Simulation summary

Task: estimate the r2SCAN result for F_O–Ti_Zr in monoclinic zirconium(IV) oxide (in its lowest form at each charge) (remark: not checked against measurements).
Answer: relaxation volume of the defect with charge 0 -3.7 Å3

Task: estimate the DD-r2SCAN result for an Os_In center in zinc-blende indium monophosphide (in its lowest form at each charge).
Answer: relaxation volume of the defect with charge +1, electron chemical potential at the VBM -14.7 Å3, relaxation volume (charge state +1, electron reservoir at the CBM) -0.6 Å3, biaxial strain coefficient of the formation energy ((001) plane, tensile strain positive) in charge state +1, Fermi energy at the valence-band maximum 59 meV/% and dE_f/dε (uniaxial stress ∥ [110], tensile ε > 0, q = +1, E_F = E_VBM) 29 meV/%

Task: estimate the HSE06 result for Al_Si–Be_Si in 4H-carborundum (P63mc) (in its lowest form at each charge) (remark: the spin is unsure; not checked against measurements).
Answer: relaxation volume of the defect with charge 0 3.1 Å3, slope of the defect formation energy versus biaxial strain in the (001) plane (tensile positive) for charge state 0 -60 meV/%, strain derivative of the defect formation energy for uniaxial stress along [100] (tensile strain positive), charge state 0, minimum over defect orientations -55 meV/% and maximum ∂E_form/∂ε over orientations, uniaxial tension along [100] with lateral relaxation, charge state 0 -8 meV/%

Task: estimate the DD-r2SCAN result for Zr_Sc–H_i in cubic scandium sesquioxide (in its lowest form at each charge) (remark: the pair may not be bound; not checked against measurements).
Answer: relaxation volume of the defect with charge +2, electron chemical potential at the VBM 4.9 Å3, relaxation volume (charge state +2, electron reservoir at the CBM) 7.5 Å3, lowest (most negative or least positive) strain derivative of the formation energy among defect orientations, (001) biaxial tension, charge state +2, Fermi level at the valence band maximum -88 meV/%, max. slope of formation energy vs. (001) biaxial tensile strain across orientational variants of the defect, q = +2, E_F = VBM -25 meV/%, dE_f/dε for uniaxial stress ∥ [110] (ε > 0 in tension, q = +2, E_F = E_VBM, min. over orientations) -44 meV/% and upper limit over orientations of the formation energy vs. tensile strain slope, uniaxial stress along [110], charge +2, Fermi energy at the valence band edge 4 meV/%

Q: What does PBEsol give for chlorine displaced off-center from the platinum lattice site in platinum monosilicide (Pnma) (remark: the crystal distorts easily, so it may depend on the cell; another form may be the real one)?
A: The ΔV_rel, 192-site supercell is 8.7 Å3, the minimum interatomic distance between the defect atom and Si is 2.14 Å, the displacement of the Cl defect atom from its site center is 1.00 Å and the Q_Bader(Cl), defect atom is -0.72 e.

Q: What does r2SCAN give for diffusion of interstitial N in osmium (P63/mmc) (at the highest saddle for diffusion along [001], N next to 3 Os) (remark: rough, from a coarse k-mesh)?
A: The trace of the relaxation volume tensor is 10.2 Å3.

Q: What does DD-r2SCAN give for Zr_Si–V_Si in alpha-quartz silicon(IV) oxide (in its lowest form at each charge) (remark: not checked against measurements)?
A: The relaxation volume of the defect with charge 0 is 3.0 Å3, the slope of the defect formation energy versus biaxial strain in the (001) plane (tensile positive) for charge state 0 is -59 meV/%, the strain derivative of the defect formation energy for uniaxial stress along [100] (tensile strain positive), charge state 0, minimum over defect orientations is -52 meV/% and the maximum ∂E_form/∂ε over orientations, uniaxial tension along [100] with lateral relaxation, charge state 0 is -12 meV/%.

Q: What does r2SCAN give for N_O–Si_Zn in B4 zinc monoxide (in its lowest form at each charge) (remark: not checked against measurements)?
A: The relaxation volume of the defect with charge +1, electron chemical potential at the VBM is -2.8 Å3, the relaxation volume (charge state +1, electron reservoir at the CBM) is -1.2 Å3, the biaxial strain coefficient of the formation energy ((001) plane, tensile strain positive) in charge state +1, Fermi energy at the valence-band maximum is 21 meV/%, the dE_f/dε for uniaxial stress ∥ [100] (ε > 0 in tension, q = +1, E_F = E_VBM, min. over orientations) is 5 meV/% and the upper limit over orientations of the formation energy vs. tensile strain slope, uniaxial stress along [100], charge +1, Fermi energy at the valence band edge is 6 meV/%.

Task: estimate the r2SCAN result for one extra Sc atom in ScAl (Pm-3m) (having taken the site of one Al, which it pushed off) (remark: may depend on the cell's size; it's magnetic in only some functionals).
Answer: ΔV_rel, 216-site supercell 42.8 Å3, minimum interatomic distance between the defect atom and Al 2.87 Å and Sc defect site moment along the supercell's total magnetic moment 0.54 μB

Task: estimate the HSE06 result for Ga_Si–Ni_i in c-elemental silicon (in its lowest form at each charge).
Answer: relaxation volume of the defect with charge 0 10.4 Å3, (dE_f/dε_∥)_min over orientations, (001) biaxial strain, tension positive, q = 0 -92 meV/%, biaxial strain coefficient of the defect formation energy ((001) plane, tensile positive), highest value over all orientations, charge state 0 -58 meV/%, strain derivative of the defect formation energy for uniaxial stress along [110] (tensile strain positive), charge state 0, minimum over defect orientations -51 meV/% and maximum ∂E_form/∂ε over orientations, uniaxial tension along [110] with lateral relaxation, charge state 0 -4 meV/%

Task: estimate the HSE06 result for Ba_Hf–N_O in baddeleyite-type hafnium(IV) oxide (in its lowest form at each charge) (remark: not checked against measurements).
Answer: relaxation volume of the defect with charge +2, electron chemical potential at the VBM 15.2 Å3 and relaxation volume (charge state +2, electron reservoir at the CBM) 15.3 Å3

Task: estimate the PBEsol result for a Re_Nb center in body-centered cubic columbium (remark: a doubtful electronic state; this method missed its lab check).
Answer: trace of the relaxation volume tensor -3.9 Å3

Task: estimate the DD-r2SCAN result for C_O–La_Al in α-aluminum(III) oxide (in its lowest form at each charge) (remark: not checked against measurements).
Answer: relaxation volume of the defect with charge -1, electron chemical potential at the VBM 24.7 Å3 and relaxation volume (charge state -1, electron reservoir at the CBM) 16.6 Å3

Task: estimate the DD-r2SCAN result for N_O–Sc_Mg in periclase (magnesium monoxide) (in its lowest form at each charge) (remark: not checked against measurements).
Answer: relaxation volume of the defect with charge +1, electron chemical potential at the VBM 7.7 Å3 and relaxation volume (charge state +1, electron reservoir at the CBM) 18.1 Å3

Q: What does r2SCAN give for N at a vacancy of Cu near Cu on Al's site in Cu2Al3 (P-3m1) (replacing one 2d Al atom)?
A: The ΔV_rel, 180-site supercell is -4.2 Å3 and the minimum interatomic distance between the defect atom and Al is 1.84 Å.

Task: estimate the r2SCAN result for La_Zr–Ti_Hf in hafnium zirconate (Pc) (an ordered alloy, in its lowest form at each charge) (remark: not checked against measurements).
Answer: relaxation volume of the defect with charge -2, electron chemical potential at the VBM 13.1 Å3 and relaxation volume (charge state -2, electron reservoir at the CBM) 8.9 Å3

Q: What does r2SCAN give for the V_Al–N complex in vanadium aluminium carbide (P63/mmc) (N next to 2 Al and 2 V) (remark: rough, from a coarse k-mesh)?
A: The trace of the relaxation volume tensor is 0.2 Å3.

Task: estimate the r2SCAN result for interstitial B in Ta2N (P-31m) (another low site, B takes a site of N and pushes that atom out, B next to 6 Ta and 1 N, host N displaced off the lattice sites, 0.13 Å from the nearest ideal N site) (remark: rough, from a coarse k-mesh).
Answer: trace of the relaxation volume tensor 6.0 Å3

Task: estimate the DD-r2SCAN result for a Hf_Ga center in zinc-blende gallium monophosphide (F-43m) (in its lowest form at each charge) (remark: not checked against measurements).
Answer: relaxation volume of the defect with charge +1, electron chemical potential at the VBM 13.0 Å3, relaxation volume (charge state +1, electron reservoir at the CBM) 10.1 Å3, biaxial strain coefficient of the formation energy ((001) plane, tensile strain positive) in charge state +1, Fermi energy at the valence-band maximum -84 meV/% and dE_f/dε (uniaxial stress ∥ [110], tensile ε > 0, q = +1, E_F = E_VBM) -41 meV/%

Task: estimate the RPBE result for Sn on Ag's site next to a vacancy of Ag in Ag (Fm-3m) (in the lowest form on its migration path) (remark: a rival form or path lies close; the same calculation in PBEsol missed its lab check).
Answer: trace of the relaxation volume tensor 1.1 Å3

Task: estimate the HSE06 result for a vanadium dopant on a Ga site in cubic gallium monoarsenide (in its lowest form at each charge).
Answer: relaxation volume of the defect with charge 0 2.1 Å3, slope of the defect formation energy versus biaxial strain in the (001) plane (tensile positive) for charge state 0 -11 meV/% and strain derivative of the defect formation energy under uniaxial tension along [110], charge state 0 -5 meV/%

Task: estimate the HSE06 result for S_O–V_O in rhombohedral lanthanum aluminium oxide (in the lowest form on its migration path) (remark: rough, as the host's stress is far from linear; a rival form or path lies close; not checked against measurements).
Answer: relaxation volume of the defect with charge +2, electron chemical potential at the VBM 16.6 Å3 and relaxation volume (charge state +2, electron reservoir at the CBM) 13.7 Å3

Q: What does HSE06 give for a Fe_C center in carbon (Fd-3m) (in its lowest form at each charge)?
A: The relaxation volume of the defect with charge -1, electron chemical potential at the VBM is 8.6 Å3, the relaxation volume (charge state -1, electron reservoir at the CBM) is 7.7 Å3, the biaxial strain coefficient of the formation energy ((001) plane, tensile strain positive) in charge state -1, Fermi energy at the valence-band maximum is -443 meV/%, the dE_f/dε for uniaxial stress ∥ [110] (ε > 0 in tension, q = -1, E_F = E_VBM, min. over orientations) is -258 meV/% and the upper limit over orientations of the formation energy vs. tensile strain slope, uniaxial stress along [110], charge -1, Fermi energy at the valence band edge is -181 meV/%.

Task: estimate the DD-r2SCAN result for Sr on La's site next to interstitial H in hexagonal La2O3 (P-3m1) (in its lowest form at each charge) (remark: not checked against measurements).
Answer: relaxation volume of the defect with charge 0 5.1 Å3, slope of the defect formation energy versus biaxial strain in the (001) plane (tensile positive) for charge state 0 -101 meV/%, strain derivative of the defect formation energy for uniaxial stress along [100] (tensile strain positive), charge state 0, minimum over defect orientations -48 meV/% and maximum ∂E_form/∂ε over orientations, uniaxial tension along [100] with lateral relaxation, charge state 0 -1 meV/%

Task: estimate the HSE06 result for Be_B–Be_B in boron nitride (F-43m) (in its lowest form at each charge) (remark: not checked against measurements).
Answer: relaxation volume of the defect with charge -1, electron chemical potential at the VBM 5.5 Å3, relaxation volume (charge state -1, electron reservoir at the CBM) 4.9 Å3, lowest (most negative or least positive) strain derivative of the formation energy among defect orientations, (001) biaxial tension, charge state -1, Fermi level at the valence band maximum -251 meV/%, max. slope of formation energy vs. (001) biaxial tensile strain across orientational variants of the defect, q = -1, E_F = VBM -142 meV/%, dE_f/dε for uniaxial stress ∥ [110] (ε > 0 in tension, q = -1, E_F = E_VBM, min. over orientations) -127 meV/% and upper limit over orientations of the formation energy vs. tensile strain slope, uniaxial stress along [110], charge -1, Fermi energy at the valence band edge -16 meV/%

Task: estimate the r2SCAN result for P_Si–Ti_Hf in hafnon (hafnium(IV) silicate) (in its lowest form at each charge) (remark: not checked against measurements).
Answer: relaxation volume of the defect with charge -1, electron chemical potential at the VBM 2.7 Å3 and relaxation volume (charge state -1, electron reservoir at the CBM) -1.2 Å3

Task: estimate the HSE06 result for interstitial Br in α-quartz GeO2 (P3121) (in the lowest form on its migration path) (remark: not checked against measurements).
Answer: relaxation volume of the defect with charge +1, electron chemical potential at the VBM 24.3 Å3 and relaxation volume (charge state +1, electron reservoir at the CBM) 33.3 Å3

Task: estimate the DD-r2SCAN result for Al_Si–O_N in sinoite (disilicon dinitride oxide) (in its lowest form at each charge) (remark: not checked against measurements).
Answer: relaxation volume of the defect with charge 0 2.9 Å3, slope of the defect formation energy versus biaxial strain in the (001) plane (tensile positive) for charge state 0 -56 meV/% and strain derivative of the defect formation energy under uniaxial tension along [100], charge state 0 -41 meV/%